{"formula": "polar orthorhombic (Pca21) HfO2 with Sr on 3.12% of the cation sites and Ta on 6.25% of the cation sites", "case": "fully relaxed at zero stress, one Hf29Ta2SrO64 special quasirandom structure, uniform switching path that exchanges the polar and spacer layers", "xc": "LDA", "remark": "not checked against measurements", "energy of the reversed state relative to the start, with the dopants left in place [meV per formula unit]": 0.1, "spontaneous polarization (half the charge switched along c) [μC/cm²]": 56.7}